Computed values

With r2SCAN+rVV10, we obtain for the reaction Hf-O + H2 → Hf-H + H-O of one molecule with one Hf-O bond in a-Hf₂Si₂O₅N₂ (at one 2.11 Å bond picked as typical, with the attacked Hf bonded to 4 O and 2 N, and the leaving O to 1 Si and 2 Hf at angles of 97° and 100° to the bond, with the molecule beside it, before it reacts) (remark: a learned potential made the glass; other bonds change too) a distance of the departing oxygen atom from the attacked hafnium atom of 2.12 Å, a distance from the molecule-derived attacking H to the attacked Hf site of 3.69 Å, an interatomic distance between the reacting molecule's attacking H and the migrating H of 0.76 Å and a distance between the leaving O and the transferred H of 3.61 Å.